First-principles data

DFT (r2SCAN) predicts that an In atom (bonded to 6 O; 3.85 Å from the defect) at an O vacancy (charge +2; the missing O was bonded to 4 In; nearest metals In at 2.3 Å, In at 2.4 Å, In at 2.5 Å, In at 2.8 Å and In at 3.0 Å) in amorphous In-Ga-O with In:Ga = 2:1 (remark: not checked against measurements; a learned potential made the glass; without the cell's charged background, about 0.2 eV higher per unit of positive charge; with the core hole its sign may differ) has an In 1s binding energy shift in the initial-state approximation, relative to the In mean in the pristine film of 0.35 eV and an In 1s binding energy shift without final-state effects, relative to the same atom in the absence of the defect of 0.01 eV.
LAK on r²SCAN geometries gives an In atom (bonded to 5 O at 2.06 to 2.31 Å) (the lower in coupling of 2 such) in amorphous In-Ga-Zn oxide (In:Ga:Zn = 4:1:1) (defect-free, quenched sample 5) (remark: such values missed their lab check, which had only other elements; a learned potential made the glass) a ¹¹⁵In NQCC (C_Q) of -225 MHz.
hybrid DFT (HSE06) gives N on Si's site with added H near the interface of nitrided SiO2 on 4H-SiC(11-20) (2.3 Å into the 4H-SiC from interface 1) (remark: one site in one model; this method missed its lab check) a C-13 isotropic hyperfine constant (A_iso) on the maximum-spin atom, charge state -1 of 153.6 MHz.
LAK ΔSCF on r²SCAN geometries predicts that an O atom (neighbours Ga at 1.82 Å (which has 4 O), Ga at 1.85 Å (4 O), In at 2.15 Å (5 O); 3.75 Å from the defect) at an O vacancy (charge +2; the missing O was bonded to 1 In, 1 Ga and 2 Zn; nearest metals Zn at 1.9 Å, Ga at 2.2 Å, In at 2.6 Å, Zn at 2.7 Å and Zn at 3.0 Å) in amorphous InGaZnO4 with a low mass density of 4.75 g cm⁻³ (remark: not checked against measurements; a learned potential made the glass; includes a lasting rearrangement of the glass; without the cell's charged background, about 0.2 eV higher per unit of positive charge) has an O 1s XPS binding energy shift vs. the mean over O atoms in the defect-free film of 0.25 eV.